First-principles data

m-ZrO2, C–H defect pair (C_O–H_i), charge 0, spin 1/2, on the O site with 3 Zr at a mean 2.09 Å, about C1 symmetry, nucleus: Zr with 6 O at 2.10 to 2.24 Å, 1 C at 2.21 Å and 1 H at 2.25 Å, 2.21 Å from the atom with the most spin by r²SCAN on HSE06 geometries (remark: this charge is never the stable one; the sign means little, as η is near 1) -> quadrupole coupling eQVzz/h of ⁹¹Zr 18.4 MHz
HfZrO4 (Pc), missing Zr atom (V_Zr), polar orthorhombic phase, Hf and Zr in alternate (001) planes, charge -3, spin 1/2, about C1 symmetry, nucleus: Zr with 7 O at 2.03 to 2.28 Å, 3.2 Å from the atom with the most spin by r²SCAN on HSE06 geometries (remark: this charge is never the stable one) -> quadrupole coupling eQVzz/h of ⁹¹Zr -19.7 MHz, net spin on the atom (in its Voronoi cell) -0.003 electrons